First-principles data

Ru(0001) surface with a 1/4 ML p(2×2) oxygen adlayer in hcp hollow sites, surface Ru atom (bonded to O and 9 Ru, and to Cl of the adsorbate; 1.1 Å below the adsorbate-free surface's top heavy atom; one of 5 alike) beside reacted Cl2 (split into 2 × Cl (on Ru)), at a coverage of 0.99/nm² / r²SCAN+rVV10 (remark: other products may be lower) / bond length Ru-O: 2.02 Å / shortest bond length Ru-Ru: 2.59 Å / longest bond length Ru-Ru: 2.83 Å / bond length Ru-Cl (to the adsorbate): 2.47 Å